Computed values

[ωB97M-V/SMD//B3LYP-D4] the aqueous cleavage of the B-O bond of BF2-OSi(OH)3 (a cluster model of borosilicate glass) by HF with H3PO4, 3 further explicit waters, etchant at 1 mol/L, its parts already together, associative path (remark: this method missed its lab check; rough, as its top isn't a saddle): Gibbs energy barrier at 25 °C (largest rise from the reactants or any minimum reached first) = 81.7 kJ/mol, log10 of the Eyring rate per bond in s⁻¹ (25 °C, 1 mol/L of preassociated etchant) = -1.5
[rev-vdW-DF2] reaction Ni(Me-amd)2* → Ni(Me-amd)* + Me-amd* on Al/Ni-terminated NiAl(110) precovered with 1.8 CH3CH(CH2)CH3 per nm², 1.64 nm² cell, Me-amd: N,N'-dimethylacetamidinate (remark: this method missed its lab check on clean surfaces' barriers): activation barrier from the adsorbed reactant = 0.82 eV, energy of the transition state relative to the gas-phase reactant = -2.53 eV
[r2SCAN-D4//ωB97X-D3(BJ)] protolytic elimination of HCl from WH(O)2Cl + H2 to form WH2(O)2 in the gas phase (remark: the same calculation in ωB97M-V missed its lab check on activation energies; the saddle lies below the separated products): activation enthalpy at 298 K (from separated reactants, singlet path) = 125.8 kJ/mol
[HSE06 hybrid DFT] baddeleyite-type hafnium(IV) oxide, N–Ti defect pair (N_O–Ti_Hf), charge +2, spin 1/2, on the O site with 3 Hf at a mean 2.08 Å, about C1 symmetry, nucleus: Ti with 6 O at 1.92 to 2.26 Å and 1 N at 2.01 Å, part of the defect, 2.01 Å from the atom with the most spin (remark: transition-metal guests' couplings missed their lab check; the orbital term is left out, and may be large): axial ⁴⁷Ti hyperfine coupling b (A∥ = a + 2b) = -0.45 MHz
[r2SCAN meta-GGA] lead zirconate titanate 50/50 (Pb2ZrTiO6) (R3m), Cr-on-Pb substitution (Cr_Pb), at the 3a Wyckoff position with 9 O nearest neighbours, average distance 2.77 Å: Bader charge of the Cr atom (defect charge +4) = 2.23 e, Bader charge of the Cr atom (defect charge +3) = 2.10 e, Bader charge of the Cr atom (defect charge +1) = 1.79 e, Bader charge of the Cr atom (defect charge 0) = 1.39 e, Bader charge of the Cr atom (defect charge -1) = 1.35 e
[HSE06 ΔSCF on r2SCAN+rVV10 geometries] α-cristobalite SiO2(101) surface with 4.9 single silanol groups per nm², C atom (in C7H9O3Ru; bonded to 3 H and C) of the adsorbed product of the step O-Ru(EtCp)* + O3 → O-Ru(EtCpO3)* (earlier: Ru(EtCp)(dmpd) binds at O-H and loses dmpd as Hdmpd; dmpd = 2,4-dimethylpentadienyl), adsorbate coverage of 0.61 per nm² (remark: its lab check passed, but had no case like this; the product may have lower forms): core-level C 1s binding energy (from the vacuum level of the adsorbate-free surface, calibrated to one measured line) = 289.94 eV
[r2SCAN+rVV10] HNEtMe adsorbed on Si(111), with one H on each top Si atom, non-dissociative adsorption, θ = 0.87 nm⁻²: shortest nonbonded distance from adsorbate N to surface H = 2.63 Å, largest change in C-H bond length on adsorption = 0.012 Å
[r2SCAN+rVV10] bare Mo(110), band of the antisymmetric deformation of CH3 bonded to Si (2 modes per cell) at the reacting site before the step Cl* + SiMe3* → SiMe3Cl (earlier: SiMe3Cl dissociates at its bond to Cl), 1.1 nm² cell (remark: such values missed their lab check in r2SCAN+rVV10): harmonic wavenumber (intensity-weighted mean) = 1436 cm-1, harmonic wavenumber with D in place of H = 1038 cm-1
[PBEsol (partly with r2SCAN force constants) + T-matrix] α-aluminum(III) oxide, Cu-on-Al substitution (Cu_Al), charge state 0, 2 unpaired spins (remark: not checked against measurements; leaves out scattering by the defect's spin or reorientation): lowest resonant phonon-scattering frequency (sharp or broad, from the scattering phase shifts) = 8.7 THz
[r2SCAN meta-GGA] amorphous Ga-Zn-O with Ga:Zn = 1:2, O atom (bonded to 1 Ga and 3 Zn; 3.28 Å from the defect) at an O vacancy (charge +2; the missing O was bonded to 1 Ga and 3 Zn; nearest metals Ga at 2.1 Å, Zn at 2.4 Å, Zn at 2.4 Å, Zn at 2.6 Å and Zn at 3.3 Å) (remark: not checked against measurements; a learned potential made the glass; includes a lasting rearrangement of the glass; without the cell's charged background, about 0.2 eV higher per unit of positive charge; with the core hole its sign may differ): initial-state O 1s binding-energy shift (relative to its element's mean in the defect-free film) = 0.10 eV, initial-state O 1s binding-energy shift (relative to the same atom without the defect) = -0.16 eV
[harmonic transition-state theory on RPBE//rev-vdW-DF2] Co(CH2CHCH2)(CO)3* ⟶ Co(CO)3* + CH2CHCH2* on Co/Si-terminated CoSi(100) with an H areal density of 15.4 atoms per nm², in-plane cell area 1.56 nm² (remark: an adsorbed state may be short-lived; DFT didn't follow the whole path; may be too fast, as any rise to the separated fragments isn't counted; the reactant is unbound in this method, so this means little): log10 of the forward rate constant in s⁻¹ (200 °C) = 6.3, log10 of the forward rate constant in s⁻¹ (300 °C) = 7.5, log10 of the forward rate constant in s⁻¹ (400 °C) = 8.5
[HSE06+D3(BJ)//r2SCAN+rVV10] single Os adatom on monolayer MoSe2 (remark: the same calculation in r2SCAN+rVV10 missed its lab check on metal adatoms; the adatom is metastable, as it's lower once it enters or rearranges the surface): adsorption energy from the free atom (negative if bound) = -2.475 eV